crystal  symmetry  case  method  remark  result
rhombohedral Ga1 Gd2 Ir3  R$\bar{3}$m, No. 166  -  r2SCAN  -  atomic volume 18.0 Å³ per atom
orthorhombic Ni1 Ti3 V1 Zn1  Imm2, No. 44  -  LDA  doubtful: it includes the strain energy of another functional's geometry  mixing energy relative to Ti$_4$NiZn and V$_4$NiZn in the P4/mmm structure 52.60 meV/atom
monoclinic As2 Ge1 O8 Sr1  C2/m, No. 12  -  vdW-DF-cx  -  E$_f$ -1.80 eV per atom
orthorhombic Ba4 Cd3 Pt4 Zn1  Imm2, No. 44  -  PBEsol  -  E$_f$ -0.55 eV per atom
tetragonal In3 Sn1 Zn2  P4/mmm, No. 123  -  SOGGA  -  lowest optical phonon frequency at Γ (imaginary shown as negative) 29.84 cm⁻¹
triclinic Al1 Ga2 In5 N8  P1, No. 1  -  BEEF-vdW  -  calculated energy gap 0.45 eV
Sr3CaMg2  P4/mmm  on the lattice of Ba3CaMg2  AM05  -  calculated energy gap 0.00 eV
tetragonal InPO$_4$ (indium(III) phosphate)  I4$_1$/amd, No. 141  -  r2SCAN  -  E$_f$ -2.21 eV per atom
tetragonal Fe1 Nb5  P4/mmm, No. 123  +1.6% biaxial strain in (001), no Poisson relaxation  MEAM (force field)  -  lowest optical phonon frequency at Γ (imaginary shown as negative) 60.40 cm⁻¹
tetragonal C1 In1 Sc1 Ti2  P4/mmm, No. 123  -  SOGGA  -  atomic volume 15.8 Å³ per atom
LiIrTe2  P-3m1  -  PET-OMAD-S (machine-learned potential)  -  Voigt–Reuss–Hill shear modulus 31.91 GPa; Hill Young's modulus E$_H$ 79.23 GPa; elastic tensor component C$_{11}$ 144.9 GPa; elastic tensor component C$_{12}$ 59.54 GPa; elastic tensor component C$_{13}$ 30.75 GPa; elastic tensor component C$_{33}$ 39.59 GPa
tetragonal Au1 H5 Rb2  I4mm, No. 107  +1.2% equibiaxial strain in (001)  r2SCAN  -  atomic volume 20.1 Å³ per atom